First-principles data

DFT (PBE) run on monoclinic ordered Ba₀.₅Ca₀.₅Sb₂ [Pm, no. 6] finished: minimum first-shell coordination distance d_min of Ca = 3.322 Å, longest center-to-vertex distance in the Ca coordination polyhedron = 3.608 Å